DFT results

Q: What does RPBE on r²SCAN geometries give for vacancy-assisted ruthenium migration in Ni2Al3 [P-3m1, No. 164] (on Ni's site, paired with a vacancy of Ni, rich limits set by the pure elements or spontaneous vacancies, ignoring other compounds) (remark: the same calculation in r2SCAN missed its lab check; the whole cell distorts, so it may depend on the cell's size; diffusion in real samples may be far faster)?
A: The activation energy of diffusion with equilibrium vacancies (Ni-rich) is 4.31 eV and the activation energy of diffusion with equilibrium vacancies (Al-rich) is 2.82 eV.